[DD-PBE0 on HSE06 geometries] zincblende SiGe, Ge vacancy, an ordered alloy, charge -1, spin 1/2, about Cs symmetry, nucleus: Si with 4 Ge at 2.40 to 2.43 Å, 4.14 Å from the atom with the most spin (remark: a lower, rearranged state exists; the state is in doubt; the ground state is unsure; the isotropic part lacks core polarization): isotropic ²⁹Si hyperfine coupling a = -23.3 MHz, axial ²⁹Si hyperfine coupling b (A∥ = a + 2b) = -4.59 MHz
[r²SCAN+rVV10] amorphous SiO2 with 4.1 OH per nm², etch step (*O)3Si(OH) + HF(g) → (*O)3SiF + H2O(g) (HF replacing OH), at a site where one Si atom starts bonded to O at 1.59, O at 1.61, O at 1.64, O at 1.65 Å, 1.45 nm² cell (remark: not checked against measurements; one patch of a glass that a learned potential made; one site of one small amorphous model; the surface is metastable, as it has a lower form): adsorption energy before reaction (negative if bound) = -0.74 eV, reaction energy (from the separated reactants to the separated products) = -0.16 eV, reaction energy (from the separated reactants to the separated products, at the best site found) = -0.30 eV, reaction energy (from the separated reactants to the adsorbed products, before desorption) = -0.87 eV, desorption energy of the gaseous product = 0.71 eV
[PBEsol on HSE06 geometries] diamond cubic silicon, Ir interstitial, charge 0, spin 1/2, about Cs symmetry, nucleus: Si with 4 Si at 2.35 to 2.36 Å, 8.12 Å from the atom with the most spin, mean of 2 alike: net spin on the atom (in its Voronoi cell) = 0.011 electrons
[PBEsol on rescaled r²SCAN geometries] Rh (metallic rhodium) (space group Fm-3m, no. 225), Cl interstitial, ground-state site, Cl–Rh coordination number 6, chlorine uptake from HCl with H2 evolution (remark: not checked against measurements; the small cell strains the interstitial, raising its energy): solution energy (without zero-point energy) = 6.26 eV, solution energy (with zero-point energy from r2SCAN) = 6.28 eV
[harmonic transition-state theory on RPBE//rev-vdW-DF2] step SiCH3* + H* → CH4* + Si* on the (0001) facet of Ru (remark: only an estimate, as no saddle converged): log10 of the forward rate constant in s⁻¹ (200 °C, per site at unit coverages) = -10.1, log10 of the forward rate constant in s⁻¹ (300 °C, per site at unit coverages) = -6.0, log10 of the forward rate constant in s⁻¹ (400 °C, per site at unit coverages) = -3.1, log10 of the backward rate constant in s⁻¹ (300 °C, per site at unit coverages) = -1.2
[GGA-PBEsol] Ag2ScAl (space group Fm-3m, no. 225) (remark: not checked against measurements): Fermi surface area summed over both spins = 22.5 Å⁻², mean Fermi velocity = 6.53 ×10⁵ m/s, density of states at the Fermi level = 0.404 states/(eV atom)
[rev-vdW-DF2//r²SCAN+rVV10] AlN(0001) with 3/4 ML NH2 and 1/4 ML NH3 on the top-layer Al atoms, reaction NH2* + Hacac → acac* + NH3 (Hacac = acetylacetone (enol)), surface cell area 1.00 nm² (remark: r2SCAN+rVV10 missed its lab check on barriers; from a constrained structure, not a true saddle; the polar slab has an unscreened field): activation barrier (from the adsorbed state) = 3.85 eV, transition-state energy (relative to the separated reactants) = 3.33 eV
[scalar-relativistic PBE0] isolated neutral Be–Y atom pair, lowest-energy electronic solution found, head-on encounter, energy as ECM (remark: not checked against measurements): distance of closest approach (at 1000 eV) = 0.3469 Å, distance of closest approach (at 3000 eV) = 0.2034 Å
[LAK on r²SCAN geometries] amorphous In-Ga-O with In:Ga = 1:2, O atom (bonded to 2 In and 2 Ga; 3.32 Å from the defect) at an O vacancy (charge +2; the missing O was bonded to 1 In and 2 Ga; nearest metals Ga at 2.1 Å, In at 2.1 Å, Ga at 2.2 Å, Ga at 2.6 Å and Ga at 3.4 Å) (remark: such values missed their lab check; a learned potential made the glass; includes a lasting rearrangement of the glass): quadrupole coupling C_Q of ¹⁷O = -3.53 MHz
[PBEsol ΔSCF on r²SCAN+rVV10 geometries] amorphous InGaZnO4 with 6.9 OH groups/nm², surface Ga atom (bonded to 4 O, and to O of the adsorbate; 2.4 Å below the adsorbate-free surface's top heavy atom) beside intact adsorbed acetic acid, surface concentration Γ = 0.86 nm⁻² (remark: its lab check passed, but had no case like this; one small patch, and a learned potential made the glass; the surface is metastable, as it has a lower form; its calibration, in a metal, may not carry over): core-level Ga 2p3/2 binding energy (from the vacuum level of the adsorbate-free surface, calibrated to one measured line) = 1122.09 eV
[HSE06-D3(BJ)//r²SCAN+rVV10] GaN(10-10), with one OH on each top Ga and one H on each top N, etch step *Ga + *OH + HBr(g) → *Ga-Br + H2O(g) (HBr turning OH into H2O), 0.99 nm² cell (remark: not checked against measurements; a higher saddle may lie on the way; the saddle covers only a later part of the step; the saddle covers only part of the step): reverse barrier (from the adsorbed products) = 0.70 eV
[r²SCAN-D4//PBE0-D3(BJ)] gas-phase reaction GeCl3(NCO) → GeCl3 + NCO (remark: not checked against measurements): bond dissociation enthalpy at 298 K = 357.8 kJ/mol
[RPBE//r²SCAN+rVV10] 4H-SiC(0001) with bilayer-height steps and H termination away from the reaction site, reaction SiHCl(g) → SiHCl* (addition to dangling bonds; one Si atom bonds to the bare site) at a bare C atom at a step's edge, neighbouring C site occupied by H, cell area 2.62 nm² (remark: not checked against measurements): reaction energy (from the separated reactants to the product) = -1.57 eV
[rev-vdW-DF2] oxygen substituted for one aluminum atom 2.7 Å beneath the aluminum-terminated (110) surface of gamma TiAl, hkl relative to the 4-atom cell axes, relaxed O position is off-site (remark: this method missed its lab check on pure metals): substitution energy (O taken from gaseous H2O minus H2, Al returned to solid Al) = 0.12 eV, segregation energy (from the like site 5.5 Å deep, negative if this site is favored) = -0.15 eV
[ωB97X-D3(BJ)] homogeneous gas reaction InCl3 + CH3 → InCl2 + CH3Cl (abstraction route): reaction entropy at 298 K and 1 bar = 14.2 J/(mol K), zero-point contribution to the reaction enthalpy = 17.9 kJ/mol
[DD-r²SCAN] monoclinic hafnium dioxide, complex formed by a H interstitial and a H interstitial, N↑ − N↓ equivalent to 1 μB at q = -1 and 0 μB at q = -2, higher-lying local minimum at q = -1 (remark: one charge is never the lowest (negative U); it has rearranged away from the named sites; the pair isn't bound at some charges; such values missed their lab check): emission width at 0 K (electron capture at charge -1) = 0.61 eV
[HSE06 on r²SCAN geometries] amorphous In-Zn-O with In:Zn = 1:3, O atom (bonded to 4 Zn; 3.68 Å from the defect) at an O vacancy holding two H (charge +2; as one H on metal and a hydroxyl; the missing O was bonded to 2 In and 2 Zn; nearest metals Zn at 1.8 Å, Zn at 2.3 Å, In at 2.5 Å, In at 2.6 Å and Zn at 2.8 Å) (remark: such values missed their lab check; a learned potential made the glass): quadrupole coupling C_Q of ¹⁷O = 1.58 MHz
[r²SCAN] H_i in a-In-Ga-O (In:Ga = 3:1), realization no. 2 of the 180-atom cell (remark: a learned potential made the glass; not checked against measurements; the RPA puts such levels lower in energy; the trap may ionise in a larger cell): transition level below conduction band (+1/-1, between each charge's most stable site) = -1.09 eV
[r²SCAN ΔSCF on r²SCAN+rVV10 geometries] α-Al2O3 with a hydroxylated (0001) facet carrying terminal OH at 5.1 nm⁻² and bridged OH at 5.1 nm⁻², surface O atom (bonded to H and Al; level with the surface's top heavy atom; one of 7 alike): core-level O 1s binding energy (from the vacuum level, calibrated to one measured line) = 537.04 eV, core-level O 1s binding-energy shift (relative to the substrate's own line) = 0.52 eV, initial-state part of the O 1s shift (relative to the substrate's own line) = -0.57 eV, final-state (screening) part of the O 1s shift (relative to the substrate's own line) = 1.09 eV
[r²SCAN] nitrogen dangling bond with two Ga and one Al back-bond neighbors near the interface between Al2O3 and Al0.25Ga0.75N(0001), 1.1 Å into the Al0.25Ga0.75N from interface 2, the N face, (000-1), of Al0.25Ga0.75N against Al2O3, total charge 0, reaction: N-H + H′2 → N-H′ + HH′ (remark: one path at one site in one model; only H's modes are counted; not checked against measurements): zero-point correction to the forward barrier (with hydrogen) = -0.140 eV, zero-point correction to the forward barrier (with deuterium) = -0.099 eV, zero-point correction to the reverse barrier (with hydrogen) = -0.139 eV, zero-point correction to the reverse barrier (with deuterium) = -0.099 eV, zero-point correction to the reaction energy (with hydrogen) = 0.000 eV, zero-point correction to the reaction energy (with deuterium) = 0.000 eV
[LAK on r²SCAN geometries] 3C polytype of SiC (F-43m) in which tellurium substitutes for 0.926% of the carbon atoms (4.5×10²⁰ dopants per cm³), neutral dopants arranged periodically, fixed undoped r2SCAN cell, without spin-orbit interaction (remark: not checked against measurements): calculated band gap of the undoped host = 2.135 eV
[B2GP-PLYP-D3(BJ)//ωB97X-D3(BJ)] the gas-phase dissociative electron attachment e⁻ + c-C3F6O → C3F5O (SMILES FC(F)(F)[C]1OC1(F)F) + F⁻, parent molecule: hexafluoropropylene oxide (remark: not checked against measurements): thermochemical threshold energy at 0 K = 1.59 eV
[r²SCAN] MgO (magnesia) (space group Fm-3m, no. 225), complex formed by B on the Mg site and B on the Mg site, minimum-energy configuration at every charge state (remark: not checked against measurements): transition level above valence band (+2/0) = 2.89 eV, pressure coefficient of the transition level's height above the valence band (+2/0) = -11 meV/GPa, pressure coefficient of the transition level's depth below the conduction band (+2/0) = 72 meV/GPa
[r²SCAN+rVV10] Ce-alloyed polar Pca2₁ ZrO2 with Ce on 12.5% of cation sites, zero stress, one Zr28Ce4O64 special quasirandom structure (SQS) (remark: not checked against measurements): mean optical permittivity = 5.30